Simulation summary

Within HSE06, the S_As⁰ defect in Mo₂AsS₂ (P-1) (simulation box of 30 atoms) is found to have a density of states within about 0.4 eV of the Fermi level of 0.193 states/eV per atom.
The Pt_Au defect (next to 2 Au and 10 Cu) in Au₃Cu₁₃ (Amm2) (1/6 substitution) was studied in r²SCAN, where its density of states within about 0.4 eV of the Fermi level equals 0.285 states/eV per atom.
ordered Sn₀.₁₂₅Ge₀.₆₂₅Si₀.₂₅ (Pmm2) was studied in PBEsol, where its density of states within about 0.4 eV of the Fermi level equals 0.041 states/eV per atom.
The v_Rh⁰ defect in CaRh₄P₃ (P4/mmm) (simulation box of 32 atoms) was studied in SCAN, where its density of states within about 0.4 eV of the Fermi level equals 0.367 states/eV per atom.
A neutral La vacancy (site 2 of 2) in LaZnAl (Imm2) (24-atom cell) was studied in LDA (remark: doubtful: the average over energy may be far from the value at the Fermi level itself, and can even change the other way), where its density of states within about 0.4 eV of the Fermi level equals 0.592 states/eV per atom.
Within PBEsol, the Ti_Co⁰ defect (site 2 of 3) in Ti₂WCo₉ (R3m) (simulation box of 36 atoms) is found to have a density of states within about 0.4 eV of the Fermi level of 1.125 states/eV per atom.
Within HSE06, Ge substituting for Au in L10 AuCu (P4/mmm) (25% Ge) is found to have a density of states within about 0.4 eV of the Fermi level of 0.243 states/eV per atom.
Mn substituting for Ti in Ti2GaN (P63/mmc) (1 in 16) was studied in r²SCAN, where its density of states within about 0.4 eV of the Fermi level equals 0.405 states/eV per atom, its spin polarisation near the Fermi level equals -1.23 %, its net spin moment of the cell equals 3.798 μB and its largest spin moment on one atom equals 3.503 μB.
The Cd_Al defect (12-fold site) in YCoAl₅ (P4/mmm) (1/20 substitution) was studied in PBEsol (remark: doubtful: the k-mesh, or the interpolation on it, may be too coarse), where its density of states within about 0.4 eV of the Fermi level equals 0.300 states/eV per atom.
Within r2SCAN-L, Ca substituting for Pd (4-fold site) in Pd2Si (P31m) (1 in 18) is found to have a density of states within about 0.4 eV of the Fermi level of 0.274 states/eV per atom.
Within HSE06, the P_O defect (next to 2 Cu) in Ca₂CuO₃ (Immm) (1/15 substitution) is found to have a density of states within about 0.4 eV of the Fermi level of 0.047 states/eV per atom.
A neutral vanadium-on-Mo antisite defect in V₆MoFe (Pm-3) (simulation box of 32 atoms) was studied in TASK, where its density of states within about 0.4 eV of the Fermi level equals 0.986 states/eV per atom.
Within r²SCAN, Cu substituting for Pd (site 4 of 4) in Y3Pd8Au (Cm) (1 in 24) (remark: doubtful: the cells may differ in a second way, such as a distortion that only some of them made, so their differences needn't come from the stated change) is found to have a density of states within about 0.4 eV of the Fermi level of 0.410 states/eV per atom.
The Au_Pt defect (next to 4 Pd and 8 Pt) in MoPt₆Pd (P4/mmm) (1/24 substitution) was studied in vdW-DF3-opt1, where its density of states within about 0.4 eV of the Fermi level equals 0.982 states/eV per atom.
Within r²SCAN, the v_Pt⁰ defect in RuPtGa₂ (P4/mmm) (simulation box of 32 atoms) is found to have a density of states within about 0.4 eV of the Fermi level of 0.310 states/eV per atom.
Within WC, the Ti_Sc defect in ScPdNiGa (F-43m) (1/8 substitution) is found to have a density of states within about 0.4 eV of the Fermi level of 0.611 states/eV per atom.
Within PBEsol, Ta2Ni2GeSi (Pmc21) is found to have a density of states within about 0.4 eV of the Fermi level of 0.558 states/eV per atom.
Within r2SCAN+SOC, a neutral Ca-on-Pd antisite (site 2 of 2) in CaYPd6 (P-6m2) (24-atom cell) is found to have a density of states within about 0.4 eV of the Fermi level of 0.331 states/eV per atom.
Within optB88-vdW, Pt4SSe6Te (P1) is found to have a density of states within about 0.4 eV of the Fermi level of 0.259 states/eV per atom.
Within PBEsol, Y2AuIn8 (Cmmm) is found to have a density of states within about 0.4 eV of the Fermi level of 0.413 states/eV per atom.
Within r²SCAN, TiVInC (P-3m1) is found to have a density of states within about 0.4 eV of the Fermi level of 0.519 states/eV per atom.
The v_Mg⁰ defect (next to 1 Cu, 2 Ir, 5 La and 4 Mg) in Mg₄La₂IrCu (Amm2) (simulation box of 24 atoms) was studied in BLYP, where its density of states within about 0.4 eV of the Fermi level equals 0.666 states/eV per atom.
Within HSE06, the Zr_Y defect in Y₂C₂Se (P-1) (1/12 substitution) is found to have a density of states within about 0.4 eV of the Fermi level of 0.198 states/eV per atom.
The Au_Pt defect (site 4 of 5) in RuPt₁₂Pd₃ (P4/mmm) (1/24 substitution) was studied in OFR2, where its density of states within about 0.4 eV of the Fermi level equals 1.485 states/eV per atom.